Computed values

formula & space group & functional & result \\
\hline
Ag4ZnSn & P4/mmm & DFT-r2SCAN & density of states at the Fermi energy including spin-orbit interaction 0.25 per eV per atom \\
Sc$_{4}$SnAsTe$_{2}$ & P2/m, No. 10 & DFT-r2SCAN & density of states at the Fermi energy including spin-orbit interaction 0.34 per eV per atom \\
Cs3AgSn2Cl9 & P-3m1 & r2SCAN+rVV10 & density of states at the Fermi energy including spin-orbit interaction 0.24 per eV per atom \\
Co-In-Bi compound CoIn$_{6}$Bi$_{2}$ & P$\bar{6}$2m, No. 189 & r2SCAN+rVV10 & density of states at the Fermi energy including spin-orbit interaction 0.54 per eV per atom \\
CoNi2Ir & I-4m2 & DFT-r2SCAN & density of states at the Fermi energy including spin-orbit interaction 0.79 per eV per atom; spin-orbit-corrected cohesive energy E$_{coh}$ 5.05 eV atom⁻¹ \\
Sr-Pd-Au compound Sr$_{3}$Pd$_{8}$Au & R$\bar{3}$m, No. 166 & DFT-r2SCAN & density of states at the Fermi energy including spin-orbit interaction 0.57 per eV per atom \\
PdTeSe & P21/m & DFT-r2SCAN & density of states at the Fermi energy including spin-orbit interaction 0.41 per eV per atom \\
Ir-Ga-Al compound Ir$_{2}$GaAl$_{3}$ & Pmc2$_{1}$, No. 26 & DFT-r2SCAN & density of states at the Fermi energy including spin-orbit interaction 0.23 per eV per atom \\